| crystal | symmetry | theory | remark | highest phonon wavenumber at q = 0 (without LO–TO splitting) [1/cm] |
|---|---|---|---|---|
| trigonal MnCaSbO<sub>6</sub> | P-31c | r2SCAN+U | without LO-TO splitting | 664 |
| Rb2HfF6 | P-3m1 | r²SCAN | without LO-TO splitting | 589 |